First-principles data

gaseous Ge(tBu)Cl3⁻, doublet, anion of: (tert-butyl)trichlorogermane
functional: ωB97X-D3(BJ)
max. bond angle Cl-Ge-Cl: 145 deg